Within r2SCAN, the (101) surface plane of Al2WO6 (#136) is found to have a surface energy of 1.19 J/m2.

The (10-10) surface of Y3Pt8Al19 (P63/mmc) was studied in r2SCAN, where its surface energy equals 1.58 J/m2.